{"formula": "Tl2ZnB2O5", "sg": "P1, #1", "xc": "r²SCAN", "atomic volume [Å³/atom]": 16}
{"formula": "Sc7Zr11HgB34Bi", "sg": "P3m1", "xc": "r²SCAN", "atomic volume [Å³/atom]": 11}
{"formula": "Tc3C", "sg": "P-6m2", "xc": "GGA-PBEsol", "atomic volume [Å³/atom]": 12}
{"formula": "Ni3Si2", "sg": "R-3m, #166", "xc": "r²SCAN", "atomic volume [Å³/atom]": 12}